Task: estimate the HSE06 hybrid DFT result for an O-decorated As vacancy near the Al$_2$O$_3$ interface on the Ga-terminated GaAs(001) surface (1.7 Å into the GaAs from interface 1, the upper cation-terminated (001) face of GaAs against Al2O3) (remark: one site in one model; shallow levels aren't counted).
Answer: stable charge with the Fermi level at the VBM of GaAs 1 e and stable charge with the Fermi level at the CBM of GaAs -1 e

Q: What does PBE0-D3(BJ)/SMD//B3LYP-D4 give for the aqueous cleavage of the Hf-O bond of Hf(OH)3-OAl(OH)2(H2O) (a cluster model of doped or mixed HfO2) by water (3 further explicit waters, in pure water, hydrolysis) (remark: this method missed its lab check; includes the metal's uptake of water; the metal may hold too few waters; forms with a further bridge, which can be much lower, were left out)?
A: The Gibbs energy of the transition state relative to the separated reactants (Hf-O breaks, 25 °C) is -13.0 kJ/mol.

Task: estimate the binary-encounter-Bethe (BEB) theory on G0W0 levels//ωB97X-D3(BJ) result for gaseous AlMe3(PH3) (name: trimethyl(phosphine)aluminium) (remark: not checked against measurements).
Answer: total electron-impact ionization cross section at 70 eV 18.7 Å², total electron-impact ionization cross section at 100 eV 17.6 Å², total electron-impact ionization cross section at 200 eV 13.3 Å², total electron-impact ionization cross section at 500 eV 7.50 Å² and total electron-impact ionization cross section at 1000 eV 4.47 Å²

Q: What does RPBE//r2SCAN+rVV10 give for the reaction SiH2CH3* + H* → SiH2* + CH4(g) (elimination from an adsorbed fragment; the group's CH3 leaves with the other site's H) at neighbouring atoms of two dimers in one row (Ge-SiH2CH3 and Ge-H) on otherwise H-covered Ge(001)-2×1 (2.56 nm² cell) (remark: not checked against measurements; a lower path may exist; a spin crossing wasn't calculated; a state with two lone dangling bonds may have a lower, spin-polarized form)?
A: The activation barrier is 2.49 eV.

Task: estimate the LAK on r2SCAN geometries result for an O atom (bonded to 1 Ga and 3 Zn; 2.76 Å from the defect) at an O vacancy (charge +2; the missing O was bonded to 1 Ga and 2 Zn; nearest metals Zn at 2.1 Å, Zn at 2.3 Å, Ga at 2.9 Å, Zn at 3.1 Å and Zn at 3.2 Å) in amorphous phase of In-Ga-Zn-O with 1:1:4 cation stoichiometry (remark: such values missed their lab check; a learned potential made the glass).
Answer: quadrupole coupling C_Q of ¹⁷O 3.64 MHz

Q: What does r2SCAN meta-GGA give for amorphous Ti38B25N37 (remark: not checked against measurements; a learned potential made the glass)?
A: The density is 4.27 g/cm³ and the rough bulk modulus is 180 GPa.

Q: What does HSE06 on r2SCAN geometries give for an O atom (bonded to 2 Ga and 1 Zn; 2.89 Å from the defect) at an O vacancy holding two H (charge +2; as one H on metal and a hydroxyl; the missing O was bonded to 2 Ga and 1 Zn; nearest metals Zn at 1.7 Å, Ga at 1.8 Å, Ga at 3.0 Å, Ga at 3.1 Å and Ga at 3.6 Å) in amorphous Ga-Zn oxide (Ga:Zn = 1:1) (remark: such values missed their lab check; a learned potential made the glass; includes a lasting rearrangement of the glass)?
A: The quadrupole coupling C_Q of ¹⁷O is 5.86 MHz.

Q: What does r2SCAN+rVV10//rev-vdW-DF2 give for the reaction Si3H8* → SiH3SiH2* + SiH3* on Ni-terminated δ-Ni2Si(100) (axes b < a < c) precovered with 2.9 CH2CHCH2 per nm² (1.05 nm² cell) (remark: the same calculation in rev-vdW-DF2 missed its lab check on clean surfaces' barriers; the layer rearranges into a higher form than its reference, and a lower one may exist; an adsorbate has partly split; it may split as it lands)?
A: The activation barrier from the adsorbed reactant is 0.71 eV.

Q: What does r2SCAN+rVV10 give for Nb_6 on clean monoclinic HfO$_2$($\bar{1}$11) (lowest flat-lying form) (remark: the flat form isn't level)?
A: The shortest Nb-Nb distance within the cluster is 2.20 Å, the shortest distance to a surface O atom is 2.12 Å, the net Bader charge on the cluster is 1.39 e, the net Hirshfeld spin moment on the cluster is 0.2 μB and the adhesion energy against the free cluster frozen in this shape (positive if bound) is 11.15 eV.

Task: estimate the DD-RSH-CAM result for the I$_\text{P}$ defect in InAlP$_2$ [P$\bar{4}$m2, no. 115].
Answer: transition level above valence band (+2/0) 1.87 eV and transition level below conduction band (+2/0) 0.51 eV

Task: estimate the DD-r2SCAN result for the Sn$_\text{P}$ defect in GaP (net spin 1 μB at charge 0 and 0 μB at charge -1) (remark: such values missed their lab check).
Answer: relaxation energy (charge 0, from the geometry of charge -1) 0.19 eV, Huang Rhys factor (charge 0, from the geometry of charge -1) 8.8, effective phonon energy (charge 0, along the 0/-1 configuration coordinate) 20 meV, relaxation energy (charge -1, from the geometry of charge 0) 0.25 eV, Huang Rhys factor (charge -1, from the geometry of charge 0) 9.9 and effective phonon energy (charge -1, along the 0/-1 configuration coordinate) 24 meV

Q: What does RPBE give for diffusion of the pair of substitutional Mg and a vacancy on Ni sites along the Σ3 (112)[1-10] symmetric tilt grain boundary in CsCl-type NiAl (remark: not checked against measurements; may depend on the cell's width)?
A: The segregation energy from the same defect in bulk NiAl (negative if bound) is -0.58 eV.